Simulation summary

HfWCN (space group P4/mmm) by MS2 → density of states within about 0.2 eV of the Fermi energy 0.499 states/eV per atom, average vF 6.392 10⁵ m/s
orthorhombic platinum silicide, at 12 GPa by DFT-r2SCAN → density of states within about 0.2 eV of the Fermi energy 0.214 states/eV per atom
TaSnS2Se2 (space group P-6m2) by PBE+D3(BJ) → density of states within about 0.2 eV of the Fermi energy 0.414 states/eV per atom
Sn2S2SeTe (space group P3m1), +0.75% biaxial strain in the (0001) plane by DFT (LDA) → density of states within about 0.2 eV of the Fermi energy 0.230 states/eV per atom, ΔE vs. the undeformed cell 0.901 meV per atom, half-trace of the in-plane stress tensor (compression negative) 0.856 GPa
Ga2Fe3Mn3 (space group C2/m), +2.4% biaxial strain in the (010) plane by DFT-PBEsol → density of states within about 0.2 eV of the Fermi energy 0.937 states/eV per atom, spin polarization P close to the Fermi level 1.32 %, max. atomic spin moment ms 1.974 μ_B, ΔE vs. the undeformed cell 3.287 meV per atom, half-trace of the in-plane stress tensor (compression negative) 1.526 GPa
Mo3WZrHf (space group R3m), -3% biaxial strain in the (0001) plane by DFT-PBEsol → density of states within about 0.2 eV of the Fermi energy 0.494 states/eV per atom, ΔE vs. the undeformed cell 33.68 meV per atom, half-trace of the in-plane stress tensor (compression negative) -10.73 GPa
NiMnCoRu (space group Pmmm) by WC → density of states within about 0.2 eV of the Fermi energy 1.345 states/eV per atom, average vF 2.589 10⁵ m/s, spin polarization P close to the Fermi level 37.68 %, max. atomic spin moment ms 2.169 μ_B
Ti4CN2 (space group I4/mmm), on the lattice of Hf4CN2 by DFT (LDA) → density of states within about 0.2 eV of the Fermi energy 0.733 states/eV per atom
InGaNAs (space group Pm), -1% uniaxial strain along [010] by PBE+D4 → density of states within about 0.2 eV of the Fermi energy 0.114 states/eV per atom
HfNbN2 (space group P-6m2), +1.5% biaxial strain in the (0001) plane by revPBE → density of states within about 0.2 eV of the Fermi energy 0.403 states/eV per atom, average vF 4.321 10⁵ m/s
NiRh2Ru (space group P3m1), on the lattice of RuCo2Ni by DFT-PBEsol → density of states within about 0.2 eV of the Fermi energy 1.167 states/eV per atom, average vF 3.687 10⁵ m/s, Drude ħω_p (rms average over x, y and z) 7.243 eV, Drude ħω_p (ab-plane component) 7.534 eV, unscreened plasma frequency along c 6.624 eV, orientation-averaged ρλ product 4.701 10⁻¹⁶ Ω m²
LaB2 (space group P6/mmm) by DFT-PBEsol → density of states within about 0.2 eV of the Fermi energy 0.566 states/eV per atom, average vF 5.395 10⁵ m/s
CrMo3N4 (space group P-3m1), +1.6% uniaxial strain along [1-100], other dimensions held by PBE+rVV10L → density of states within about 0.2 eV of the Fermi energy 0.581 states/eV per atom
MgCuAsBr, 2D slab by DFT-PBE → density of states within about 0.2 eV of the Fermi energy 0.231 states/eV per atom
copper(II) oxide (space group P42/mmc), +3% biaxial strain in the (001) plane by PBEsol+D3(BJ) → density of states within about 0.2 eV of the Fermi energy 0.542 states/eV per atom, average vF 3.105 10⁵ m/s
WC-type tantalum monocarbide, at 3 GPa by DFT-PBEsol → density of states within about 0.2 eV of the Fermi energy 0.798 states/eV per atom, average vF 3.802 10⁵ m/s, VRH shear modulus G 150.9 GPa, polycrystalline Young's modulus (Hill) 391.6 GPa, ΔH relative to the NaCl-type structure 429.5 meV per atom [observed: TaC (B1, Fm-3m) at ambient pressure: shear modulus 220 GPa (300 K); TaC (Fm-3m) at ambient pressure: Young's modulus 560 GPa]
manganese diboride (space group P6/mmm) by DFT-PBEsol (remark: not the ground state) → density of states within about 0.2 eV of the Fermi energy 0.309 states/eV per atom, average vF 4.990 10⁵ m/s, spin polarization P close to the Fermi level -2.21 %, max. atomic spin moment ms 1.698 μ_B [observed: ordered moment 2.6 μB (for Mn, 77 K)]
Ga3NAs2 (space group P3m1), -1% uniaxial strain along [0001] by DFT-PBE → density of states within about 0.2 eV of the Fermi energy 0.101 states/eV per atom, ΔE vs. the undeformed cell 0.957 meV per atom, uniaxial tensile stress (negative in compression) -1.464 GPa
Mn3Ag2Cu5 (space group P4/mmm) by DFT (LDA) → density of states within about 0.2 eV of the Fermi energy 0.667 states/eV per atom, spin polarization P close to the Fermi level -58.03 %, max. atomic spin moment ms 3.182 μ_B
AlNiMn6C2 (space group P4/mmm) by DFT-PBE → density of states within about 0.2 eV of the Fermi energy 0.869 states/eV per atom, spin polarization P close to the Fermi level -10.53 %, max. atomic spin moment ms 2.457 μ_B
SnSSe (space group P63mc), at 1 GPa by DFT (LDA) → density of states within about 0.2 eV of the Fermi energy 0.428 states/eV per atom
RuNbCN (space group P3m1) by DFT-PBE → density of states within about 0.2 eV of the Fermi energy 0.642 states/eV per atom, average vF 2.998 10⁵ m/s, Drude ħω_p (rms average over x, y and z) 4.212 eV, Drude ħω_p (ab-plane component) 4.727 eV, unscreened plasma frequency along c 2.922 eV, orientation-averaged ρλ product 9.215 10⁻¹⁶ Ω m²
Ni2CoSi6 (space group Immm), -1.5% biaxial strain in the (001) plane, other dimensions held by DFT-PBEsol → density of states within about 0.2 eV of the Fermi energy 0.126 states/eV per atom
NbTaP2 (space group C2/m) by rSCAN → density of states within about 0.2 eV of the Fermi energy 0.591 states/eV per atom